First-principles data

PBEsol run on In₃GaN₃Sb (Pm) finished: elastic Debye temperature = 268.9 K
PBEsol run on ZrVRu₂ (Fm3̄m) finished: elastic Debye temperature = 359.8 K
r2SCAN run on gallium tantalate (F4̄3m) finished: elastic Debye temperature = 270.2 K
r2SCAN run on V2Al (I4/mmm) finished: elastic Debye temperature = 600.3 K
MACE-MPA-0 (machine-learned potential) run on Rb₂NaLiZn₂O₄ (Cm) finished: elastic Debye temperature = 300.6 K
PBEsol run on CsRbIn₂I₆ (Cm) finished: elastic Debye temperature = 60.08 K
PBEsol run on Cd3Mg4S6Se (R3m) finished: elastic Debye temperature = 258.6 K
PBEsol run on Ga₂TeS₅ (P1) finished: elastic Debye temperature = 184.2 K
r2SCAN run on In6NbSbTe4 (C2/m) finished: elastic Debye temperature = 153.9 K
r2SCAN run on calcium peroxide (C2/c) finished: elastic Debye temperature = 554.1 K
PBEsol run on La₂AgCd₃ (P6̄m2) finished: elastic Debye temperature = 211.8 K
PET-MAD-S 1.6 (machine-learned potential) run on GaB₄As₄Sb (Imm2) finished: elastic Debye temperature = 522.0 K
PBEsol run on PbGe3O8 (Cmmm) finished: elastic Debye temperature = 544.9 K
PBEsol run on BaRu₂S₄O₂ (C2) finished: elastic Debye temperature = 229.4 K
GFN1-xTB (tight binding) run on In2Ga3As5 (Imm2) finished: elastic Debye temperature = 240.1 K
PBEsol run on BeCuGaSe₃ (Cm) finished: elastic Debye temperature = 320.6 K
MACE-MPA-0 (machine-learned potential) run on BaPb₂O₃ (C2/c) finished: elastic Debye temperature = 164.4 K
PBEsol run on BeZn₄SSe₄ (R3m) finished: elastic Debye temperature = 310.5 K
PBEsol run on Mg₂CdZnTe₄ (R3m) finished: elastic Debye temperature = 180.4 K
PBEsol run on yttrium orthoaluminate (R3̄) finished: elastic Debye temperature = 564.9 K
r2SCAN run on Au₂In (I4/mmm) finished: elastic Debye temperature = 119.0 K
PET-OMAD-S (machine-learned potential) run on In5P2As2Sb (Imm2) finished: elastic Debye temperature = 234.6 K
MACE-MPA-0 (machine-learned potential) run on CaCdAl₈O₁₄ (C2) finished: elastic Debye temperature = 538.2 K
r2SCAN run on Ru₂CuAl (P4/mmm) finished: elastic Debye temperature = 487.7 K